Computed values

At the PBE level, a sheet of GeCrTe3 shows a largest spin moment on one atom of 2.792 μB. At the vdW-DF level, niobium disulfide (P-3m1) shows a volume of 21 Å³/atom. According to r2SCAN+D3(BJ)-ATM, an I_{Se} center (site 2 of 2) in Hf₂SSe₂Te (P3m1) (doped with 25% iodine) has a density of states within about 0.4 eV of the Fermi level of 0.244 states/eV per atom. According to r2SCAN+rVV10, a (010)-oriented orthorhombic copper germanium selenide surface (thickness t = 17.8 Å) has a work function of 5.0 eV. At the PET-OMAD-S (machine-learned potential) level, a B_{C} center (site 1 of 3) in ZrTa₅C₆ (P-3m1) (on 1 of 24 sublattice sites) shows a substitution energy of 0.1 eV. According to LDA, a (10-10)-oriented slab of nickel(II) telluride (≈10 Å thick, Te → S substitution at the outermost Te sites) has a work function of 5.6 eV. According to r²SCAN, a (0001)-oriented CoNi₂ surface (P-3m1) (thickness t = 18.0 Å) has a density of states within about 0.2 eV of the Fermi level of 0.980 states/eV per atom, a spin polarisation near the Fermi level of -71.23 % and a largest spin moment on one atom of 1.915 μB. Experiment gives CsI (Pm-3m) an electron affinity of 0.1 eV. At the PBE level, the (110) surface of CsCl-type CsI (Pm-3m) (9.9 Å film) shows an electron affinity of 1.6 eV. At the HSE06@PBE level, a (010)-oriented GeSiO₄ surface (Cmmm) (thickness t = 6.1 Å) shows an ionization energy of 9.3 eV. At the PBE level, a (0001)-oriented MnFe₂ surface (P-3m1) (thickness t = 9.7 Å) (remark: doubtful) shows a net moment of 1.3 μB/atom. At the PBE level, calcite-type InBO3 (R-3c) shows a static permittivity of 10. According to PBEsol, Al2PAs (Pmc21) has a lattice constant a of 3.935 Å, a lattice constant b of 6.813 Å, a lattice constant c of 6.460 Å, a density of 3.066 g/cm³, a mean distance to the nearest neighbour of 2.391 Å and a mean distance from Al to its 4 nearest neighbours of 2.414 Å. According to PBEsol+D3, a (001)-oriented CdSe₂O₅ surface (C2/c) (thickness t = 10.4 Å) has a computed smallest direct gap of 3.142 eV. At the PBE+D3(BJ) level, AlBNAs (P-6m2) shows a volume of 15 Å³/atom. At the MACE-MPA-0+D3(BJ) (machine-learned potential) level, Sn₄S₆TeSe (R3m) shows an energy of formation of -0.5 eV/atom. At the MACE-MPA-0 (machine-learned potential) level, an Oᵢ (q = 0) center in Ba₄As₃ (I-43d) (arsenic-rich, 28 atoms/cell) shows a defect formation energy of -3.5 eV.